DFT results

With r²SCAN+rVV10, we obtain for C₁₃H₁₈O₆ (space group #5) a theoretical Eg (direct) of 3.74 eV. Calculations on Rb3TaCl2F6 (space group C2/m) with HSE06 yield a theoretical Eg (direct) of 4.96 eV, a theoretical Eg (with SOC) of 4.85 eV and a theoretical smallest direct gap including spin–orbit coupling (SOC) of 4.85 eV. Calculations on CsTlOsCl₆ (space group #5) with HSE06 yield a theoretical Eg (direct) of 1.45 eV. Calculations on dolomite-type SrSn(BO₃)₂ (space group #148) with HSE06 yield a theoretical Eg (direct) of 6.29 eV, a theoretical Eg (with SOC) of 5.77 eV and a theoretical smallest direct gap including spin–orbit coupling (SOC) of 6.28 eV.